Calculated properties

Crystal	Symmetry	Functional	Hole effective mass in the heaviest direction [m₀]	Hole DOS mass [m₀]	Splitting between the top two valence bands at the VBM [eV]	Minimum splitting between the top two valence bands near the VBM [eV]	experiment
ordered Ga0.25Al0.75N	I-42m, no. 121	r2SCAN	1.37	5.01	0.00	0.00	-
aluminum nitride (AlN)	F-43m, no. 216	r2SCAN	1.38	8.53	0.00	0.00	-
ordered Mg0.75Zn0.25O	I4/mmm, no. 139	r2SCAN	50	3.21	0.78	0.70	-
wurtzite zinc oxide	-	r2SCAN	2.68	2.94	0.00	0.00	hole mass = 0.59 m_e (wurtzite)